Computed values

| Crystal | Symmetry | System | Method | Remark | Result |
|---|---|---|---|---|---|
| Sr4HgPb2 | R-3m | Sc substituting for Sr (7-fold site), 1 in 16 | r2SCAN | - | cell parameter a 5.658 Å; c-axis lattice parameter 27.86 Å; average nearest-neighbor distance at the 7-coordinate dopant site 3.265 Å; per-atom volume change ΔV/V0 -2.501 % |
| CoPd3Ni4 | #139 | (1 0 0) surface plane, 7.4 Å film | HISS | doubtful: the cells may be in different spin or electronic states, so their differences needn't come from the stated change | workfunction 4.78 eV |